Computed values

PBEsol ΔSCF on r²SCAN+rVV10 geometries run on amorphous HfO₂ with 6.7 F atoms/nm², surface Hf atom (bonded to 5 O and F, and to Cl of the adsorbate; 3.2 Å below the adsorbate-free surface's top heavy atom) beside reacted HCl (split into Cl (on Hf) and H (on O)), adsorbed at an areal density of 0.84/nm² (remark: its lab check passed, but had no case like this; one small patch, and a learned potential made the glass; the surface is metastable, as it has a lower form; other products may be lower; less sure for a transition metal in a compound) finished: core-level Hf 4f7/2 binding-energy shift (relative to the substrate's own line) = 0.46 eV
r²SCAN+rVV10 run on α-PbO2-type TiO2 with 1 Ga for Ti and 1 Sb for Ti in 16 formula units, lowest arrangement found, stress-free, space group P1 (remark: not checked against measurements; the α-PbO2-type cell's phonons weren't tested) finished: mean bond length of Ti = 1.942 Å, effective coordination number of Ti = 5.6, mean bond length of Sb = 1.977 Å, effective coordination number of Sb = 6, mean bond length of Ga = 1.978 Å, effective coordination number of Ga = 5.8
HSE06 on r²SCAN geometries run on amorphous In-Ga mixed oxide with a molar In-to-Ga ratio of 1:2, O atom (bonded to 1 In and 2 Ga; 3.60 Å from the defect) at an O vacancy (charge +2; the missing O was bonded to 2 In and 1 Ga; nearest metals In at 1.6 Å, Ga at 2.6 Å, In at 2.6 Å, Ga at 3.1 Å and Ga at 3.6 Å) (remark: such values missed their lab check; a learned potential made the glass; includes a lasting rearrangement of the glass) finished: quadrupole coupling C_Q of ¹⁷O = 5.66 MHz
r²SCAN run on Se-doped BP (F-43m, 3.12% of P sites substituted, 1.3×10²¹ cm⁻³), periodic doping, neutral charge state, lattice vectors held at pristine r2SCAN values, -43m symmetry at the dopant (remark: not checked against measurements) finished: mean nearest-neighbor distance of Se = 2.076 Å, displacement of Se from the lattice site = 0.00 Å, mean nearest-neighbor distance of the replaced atom in the undoped host = 1.964 Å